LDA run on Mo2Se3Te, As substituting for Se (site 2 of 3) in a sheet, 1 in 18 (remark: doubtful) finished: work function = 5.58 eV
HSE06 run on Y2AuSi2 (space group P4/mbm), (100) slab, 13.6 Å film finished: work function = 3.05 eV
HSE06 run on ZrGa2Al3, (001) film, about 12 Å thick (on the ordered crystal's own axes), with In for the outermost Al finished: work function = 3.92 eV
r²SCAN+rVV10 run on Ru4RhNi (space group P3m1), (11-20) slab, 4.0 Å film finished: work function = 4.52 eV
HSE12s run on W5Ag2 (space group C2/m), (110) slab, 8.7 Å film finished: work function = 4.58 eV
r²SCAN run on Sc5IrNi4 (space group P4/mmm), (110) slab, 8.8 Å film finished: work function = 3.67 eV
BEEF-vdW run on BaHg2 (space group Imma), (110) slab, 8.6 Å film finished: work function = 3.09 eV
HSE06 run on PdTa2Te6 (space group C2/m), sheet, 2 layers (remark: doubtful) finished: work function = 4.85 eV
HSE06 run on K4ZnSb2 (space group R-3m), (10-10) slab, 6.9 Å film finished: work function = 2.93 eV
PBEsol run on NdScGe (space group I4/mmm), (001) slab, 7.9 Å film finished: work function = 2.28 eV
optB88-vdW run on Y7Pt2Se2 (space group Imm2), (010) slab, 7.5 Å film finished: work function = 3.71 eV
r²SCAN+SOC run on Ir5RhAl6 (space group Cmmm), (010) slab, 6.3 Å film finished: work function = 5.03 eV
r²SCAN+SOC run on MgAgSn (space group F-43m), (110) slab, 18.2 Å film finished: work function = 4.30 eV
WC run on CaCu2As2 (space group P4/nmm), (100) slab, 8.2 Å film finished: work function = 4.15 eV
PBEsol run on Ti4InC2P (space group P-6m2), (11-20) slab, 4.7 Å film finished: work function = 3.95 eV
r²SCAN run on Y3FeAl3Sn2 (space group P-62m), (10-10) slab, 12.4 Å film finished: work function = 3.32 eV